the reaction Rh(Me-amd)(CO)2(g) + 4 H2O(g) → Rh(s) + 2 CO2(g) + 2 HCN(g) + 2 CO(g) + 15/2 H2(g), Me-amd: N,N'-dimethylacetamidinate
functional: rev-vdW-DF2
remark: this method missed its lab check, putting depositions too far uphill
E$_{elec}$(products) − E$_{elec}$(reactants): 6.73 eV
thermodynamic driving force as ΔG of reaction at 200 °C, each gas at 1 bar: 0.03 eV
thermodynamic driving force as ΔG of reaction at 300 °C, each gas at 1 bar: -1.02 eV
thermodynamic driving force as ΔG of reaction at 400 °C, each gas at 1 bar: -2.09 eV